Calculated properties

When the (100) surface of ZrTi5N6 [C2/m] (12.8 Å film) is calculated with PET-MAD-S 1.6 (machine-learned potential), the surface energy is 1.61 J/m2.